Calculated properties

## MgZn3Se4 in P-43m, substitutional Hf on the Zn site, atomically ordered alloy
G0W0 from r²SCAN + r²SCAN relaxation energies results
remark: spin-orbit coupling matters here, and is left out; less sure for a partly filled d or f shell; the host's gap may be too narrow; not converged with the cell's size; not checked against measurements
E(1+/2+) - E_VBM: 2.22 eV
E(0/1+) - E_VBM: 2.81 eV

## Ga3AlP4 in P-43m, substitutional Sb on the Al site, atomically ordered alloy
r²SCAN with HSE06 band edges results
E(1+/2+) - E_VBM: 1.11 eV
E_CBM - E(1+/2+): 1.18 eV
E(0/1+) - E_VBM: 1.55 eV
E_CBM - E(0/1+): 0.74 eV

## Al8SbAs7 in F-43m, substitutional Pb on the Al site, ordered-alloy host, Wyckoff position 16e, coordinated by 4 As atoms (mean bond length 2.48 Å)
HSE results
remark: spin-orbit coupling matters here, and is left out; a charge may not be stable; this method missed its lab check
E(1-/0) - E_VBM: 1.63 eV
E_CBM - E(1-/0): 0.04 eV

## zircon-type hafnium orthosilicate, F-Ti pair (F_O–Ti_Hf), most stable configuration of each charge state
HSE results
remark: not checked against measurements
E(0/1+) - E_VBM: 3.24 eV
pressure derivative of the (+1/0) level position above the valence-band maximum: 31 meV/GPa
pressure coefficient of EC − ε(+1/0): -6 meV/GPa

## MgZnSe2 in P-4m2, substitutional Bi on the Zn site, atomically ordered alloy
DD-RSH-CAM results
remark: spin-orbit coupling matters here, and is left out
E(0/1+) - E_VBM: 2.65 eV
E_CBM - E(0/1+): 1.10 eV
E(1-/0) - E_VBM: 3.11 eV
E_CBM - E(1-/0): 0.65 eV

## HZO in Cmmm, Li interstitial defect
DD-RSH-CAM results
remark: the carriers may be the host's own; a lower state may be missing; this method missed its lab check
E(0/1+) - E_VBM: 5.95 eV
E_CBM - E(0/1+): 0.58 eV

## zirconium orthosilicate in I4_1/amd, Au interstitial defect
HSE results
remark: a lower state may be missing; spin-orbit coupling matters here, and is left out; the carriers may be the host's own; less sure for a partly filled d or f shell; the host's gap may be too narrow; this method missed its lab check
E(2+/3+) - E_VBM: 1.24 eV
E_CBM - E(2+/3+): 5.21 eV
E(1+/2+) - E_VBM: 1.65 eV
E_CBM - E(1+/2+): 4.81 eV

## 2H-molybdenum ditelluride in P6_3/mmc, substitutional Li on the Mo site
DD-RSH-CAM results
remark: a charge may not be stable
E(2-/1-) - E_VBM: 0.89 eV
E_CBM - E(2-/1-): 0.25 eV
E(3-/2-) - E_VBM: 0.98 eV
E_CBM - E(3-/2-): 0.16 eV

## Al4Sb3As in P-43m, substitutional Rh on the Al site, atomically ordered alloy
HSE results
remark: spin-orbit coupling matters here, and is left out; less sure for a partly filled d or f shell; a charge may not be stable
E(2-/1-) - E_VBM: 1.35 eV
E_CBM - E(2-/1-): 0.07 eV

## m-hafnia, F-Lu pair (F_O–Lu_Hf), O sublattice position coordinated by 3 Hf atoms, mean separation 2.08 Å, total spin magnetization 0 μB (charge state 0), 1 μB (charge state -1)
HISS results
remark: depends on the cell's size; this method missed its lab check
E(1-/0) - E_VBM: 6.43 eV
E_CBM - E(1-/0): 0.15 eV

## 4H-silicon carbide in P6_3mc, B-Ga pair (B_C–Ga_Si), most stable configuration of each charge state
r²SCAN results
remark: the pair may not be bound; not checked against measurements
E(2-/1-) - E_VBM: 1.59 eV
pressure derivative of the (-1/-2) level position above the valence-band maximum: 4 meV/GPa
pressure coefficient of EC − ε(-1/-2): -2 meV/GPa

## Mg3CdTe4 in P-43m, substitutional Mo on the Cd site, atomically ordered alloy
DD-RSH-CAM results
remark: spin-orbit coupling matters here, and is left out; less sure for a partly filled d or f shell
E(1+/2+) - E_VBM: 0.54 eV
E_CBM - E(1+/2+): 2.82 eV
E(0/1+) - E_VBM: 1.28 eV
E_CBM - E(0/1+): 2.08 eV
E(1-/0) - E_VBM: 2.38 eV
E_CBM - E(1-/0): 0.97 eV

## zinc-blende boron nitride, Be-vacancy pair (Be_B–V_B), most stable configuration of each charge state
r²SCAN results
remark: the pair may not be bound; not checked against measurements
E(2-/1-) - E_VBM: 2.18 eV
pressure derivative of the (-1/-2) level position above the valence-band maximum: 4 meV/GPa
pressure coefficient of EC − ε(-1/-2): -1 meV/GPa

## interstitially incorporated Ni in amorphous Nb2O5, energetically preferred site of each cell, arithmetic mean over cells
r²SCAN+rVV10 on r²SCAN geometries results
remark: not checked against measurements; a learned potential made the glass
E(2+/3+) - E_VBM: 1.05 eV

## GaAl3P4 in P-43m, substitutional Cu on the Al site, atomically ordered alloy
r²SCAN with HSE06 band edges results
remark: less sure for a partly filled d or f shell; this method missed its lab check
E(0/1+) - E_VBM: 0.19 eV
E_CBM - E(0/1+): 2.11 eV

## wurtzite indium(III) nitride in P6_3mc, substitutional Cd on the In site
DD-RSH-CAM results
remark: an unsure finite-size correction; not converged with the cell's size; a charge may not be stable; this method missed its lab check
E(1-/0) - E_VBM: 0.63 eV
E_CBM - E(1-/0): 0.05 eV